{"formula": "scandium gallium oxide Sc6Ga2O", "sg": "Fm-3m", "xc": "r2SCAN meta-GGA", "E_form [eV/atom]": -1.06}
{"formula": "cobalt zirconium silicide Co2ZrSi2", "sg": "I4/mmm", "case": "Ag(Zr) center, site fraction 1/5", "xc": "AM05", "electronic DOS in a window of about ±0.4 eV centered on the Fermi energy [states/eV per atom]": 0.558}
{"formula": "ordered RbCuS0.5Te0.5", "sg": "Amm2", "case": "As(S) center, site fraction 1/6", "xc": "MACE-MPA-0 (machine-learned potential)", "substitution energy [eV]": 1.67}
{"formula": "strontium ruthenium cobalt oxide Sr2RuCoO6", "sg": "C2/m", "xc": "r2SCAN meta-GGA", "electronic DOS in a window of about ±0.4 eV centered on the Fermi energy [states/eV per atom]": 0.395, "spin polarization P close to the Fermi level [%]": 7.24, "highest spin moment of any atom [μ_B]": 3.009}
{"formula": "NbW3Se4Te4", "sg": "Pm", "case": "Nb(Te)^{0} center (site 2 of 4), 24-atom simulation cell", "xc": "OFR2", "electronic DOS in a window of about ±0.4 eV centered on the Fermi energy [states/eV per atom]": 0.424}
{"formula": "HgZn2S3", "sg": "Pmm2", "case": "neutral Zn vacancy (site 2 of 3), 48-atom cell", "xc": "WC", "calculated maximum bandgap in the neighbourhood of the Fermi energy [eV]": 1.123, "calculated energy gap between occupied and unoccupied states [eV]": 0.000}
{"formula": "(100)-oriented LaIrGeN surface", "sg": "P4/nmm", "case": "6.0 Å slab", "xc": "r2SCAN meta-GGA", "work function Φ [eV]": 3.36}
{"formula": "TiFeAl2", "sg": "F-43m", "xc": "HSE06 hybrid DFT", "calculated band gap [eV]": 1.17}